Computed values

Within WC, a monoclinic GaMgAs(001) slab [C2, #5] (slab thickness = 15.0 Å) (remark: doubtful: the cell's symmetry or starting geometry may have kept it from a lower structure) is found to have a density of states N(E) averaged over approximately EF ± 0.2 eV of 0.055 states/eV per atom.
a trigonal Ga2Ni3Mn(10-10) slab [P-3m1, #164] (slab thickness = 7.0 Å) was studied in DFT-LDA, where its density of states N(E) averaged over approximately EF ± 0.2 eV equals 0.615 states/eV per atom, its electron spin polarization in an energy window around EF equals -13.85 % and its largest single-site spin moment (m_max) equals 3.651 Bohr magnetons.
Within OFR2, Ag2In [Cmcm] is found to have a density of states N(E) averaged over approximately EF ± 0.2 eV of 0.274 states/eV per atom.
CoNiZn2 [Fm-3m] was studied in rVV10+SOC, where its density of states N(E) averaged over approximately EF ± 0.2 eV equals 0.559 states/eV per atom.